Crystal, Symmetry, System, Theory, Remark, Result
NpOs2Si2, "I4/mmm, no. 139", -, HSE06, -, calculated band gap 0.00 eV
As2GaNi7, "I4/mmm, no. 139", -, PBEsol, -, formation energy -0.28 eV/atom
GaInSe2, "C2/m, no. 12", "two-dimensional structure, 2-layer", HSE06+D3, -, calculated smallest direct gap 2.143 eV
Hf2Ni4ZnIn, -, "(10-10) film, about 7 Å thick, with Pt for the outermost Ni", HSE06, -, work function 4.45 eV
HfTi2Te6, -, sheet, HLE17, doubtful, work function 6.09 eV
O7P2V, "P1, no. 1", "neutral O monovacancy (site 2 of 4), calculated in a cell of 40 atoms", PBEsol, doubtful: it relaxed to a cell whose proportions differ from the given one's by over 8%, calculated widest gap near the Fermi level 1.812 eV; calculated gap between filled and empty levels 0.748 eV
Ag3CrS4, "I-42m, no. 121", "neutral Cr monovacancy, 32-atom supercell, referenced to the pure elements", MACE-MPA-0 (machine-learned potential), -, formation energy 4.52 eV
Au6CsFrSe4, "C2/m, no. 12", -, PBEsol, -, transverse speed of sound in a polycrystal 0.829 km/s; elastic Debye temperature 88.75 K
Cl4FK2V, "P4/mmm, no. 123", "Co-on-vanadium substitution, on 1 of 4 sublattice sites", PBEsol, -, density of states within about 0.4 eV of the Fermi level 0.446 states/eV per atom; spin polarisation near the Fermi level 47.67 %; net spin moment of the cell 8.197 μB; largest spin moment on one atom 2.548 μB
TiCu2Ag2Al, Amm2, -, OFR2, -, density of states within about 0.4 eV of the Fermi level 0.383 states/eV per atom
Na2AgPbCl6, R3, "F substituting for Cl (site 2 of 2), 1 in 24", r2SCAN, "doubtful: the cells may differ in a second way, such as a distortion that only some of them made, so their differences needn't come from the stated change", density of states within about 0.4 eV of the Fermi level 0.254 states/eV per atom
AgBaBiS3, "P21/m, no. 11", "neutral Ag monovacancy, 24-atom supercell, referenced to the pure elements", SevenNet-l3i5 (machine-learned potential), -, formation energy 0.16 eV
Fe2Si3, "P-3m1, no. 164", "neutral antisite Si on the Fe sublattice, calculated in a cell of 30 atoms", PBEsol, -, density of states within about 0.4 eV of the Fermi level 0.427 states/eV per atom
Sc6RuCo, I4/mmm, "(100) surface, 8.9 Å film", PBEsol, -, density of states within about 0.2 eV of the Fermi level 1.387 states/eV per atom; spin polarisation near the Fermi level 9.38 %; largest spin moment on one atom 0.231 μB
Al2MgO4 spinel, "Fd-3m, no. 227", "Cu-on-Mg substitution, x_Cu = 12.5%", PBEsol, -, net spin moment of the cell 1 μB; largest spin moment on one atom 0.624 μB
Sr3In11, C2/m, "Pb substituting for In (10-fold site), 1 in 22", r2SCAN, -, substitution energy 0.16 eV
TeZr3, -, "film, in (110) orientation,, approx. thickness 10 Å, S instead of the outermost Te", HISS, -, density of states within about 0.2 eV of the Fermi level 0.723 states/eV per atom
CuF6MgNa (11-20), "P312, no. 149", 10.3 Å slab, r²SCAN+rVV10, "doubtful: the run may have ended in a false, metastable or unconverged electronic or spin state", largest spin moment on one atom 1.228 μB
MoNbW5, "Cm, no. 8", -, PET-MAD-S 1.6 (machine-learned potential), -, volume 16.2 Å³/atom
AsP2Ta3, "P-6m2, no. 187", -, MACE-MPA-0 (machine-learned potential), -, shear modulus (Hill average) 112.1 GPa; Young's modulus (Hill average) 282.5 GPa; elastic constant C11 298.6 GPa; elastic constant C12 126.8 GPa; elastic constant C13 136.1 GPa; elastic constant C33 385.8 GPa
MnPt2Ni9, -, "(0001) film, about 12 Å thick ({111} on the underlying cubic axes), with Co for the outermost Ni", r2SCAN, -, net magnetic moment 1.25 μB/atom
Ba6NPd, "R-3, no. 148", "As-on-N substitution, on 1 of 4 sublattice sites", HSEsol, -, density of states within about 0.4 eV of the Fermi level 0.812 states/eV per atom
TaNb2W4Mo, Pmmm, "neutral W-on-Nb antisite, 32-atom cell, from the pure elements", PET-MAD-S 1.6 (machine-learned potential), -, formation energy 0.04 eV
Ca2MgAg3Al4, P-4m2, -, r2SCAN, -, density of states within about 0.4 eV of the Fermi level 0.475 states/eV per atom